Simulation summary

- ZrRhIrGa (space group I-4m2): r²SCAN EFG V$_{zz}$ (Zr) -1.07 ×10²¹ V/m², electric field gradient asymmetry η at the zirconium nucleus 0.00, magnitude of C$_Q$(Zr) 4.56 MHz, highest pure quadrupole resonance frequency of zirconium 1.37 MHz, EFG V$_{zz}$ (Rh) 2.87 ×10²¹ V/m², electric field gradient asymmetry η at the rhodium nucleus 0.00
- CuMgMn$_3$O$_8$ (space group No. 12): r2SCAN+U EFG V$_{zz}$ (Cu) 25.7 ×10²¹ V/m², electric field gradient asymmetry η at the copper nucleus 0.06, magnitude of C$_Q$(Cu) 137 MHz, highest pure quadrupole resonance frequency of copper 68.4 MHz, EFG V$_{zz}$ (Mg) -1.46 ×10²¹ V/m², electric field gradient asymmetry η at the magnesium nucleus 0.83